Calculated properties

(0001)-oriented α-Al$_{2}$O$_{3}$ with its surface hydroxylated to 15.3 bridging OH per nm², Cl atom (bonded to Mo; one of 3 alike) of intact adsorbed MoOCl4, at a coverage of 0.73/nm² by PBEsol ΔSCF on r2SCAN+rVV10 geometries (remark: its lab check passed, but had no case like this; a bond of the surface opens; less sure, as electrons probably drifted into a level that the hole pulls down; a charge-transfer final state, so the main line may lie higher) → Cl 2p3/2 XPS peak position on a binding-energy scale zeroed at the adsorbate-free surface's vacuum level and calibrated with one measured line 202.65 eV
(101) face of alpha-cristobalite SiO$_{2}$ carrying 4.9 hydroxyls per square nanometre as single silanols, Cl atom (bonded to Zn; accepting an H bond from O; one of 2 alike) of intact adsorbed ZnCl2, at a coverage of 0.61/nm² by r2SCAN ΔSCF on r2SCAN+rVV10 geometries (remark: its lab check passed, but had no case like this) → Cl 2p3/2 XPS peak position on a binding-energy scale zeroed at the adsorbate-free surface's vacuum level and calibrated with one measured line 204.33 eV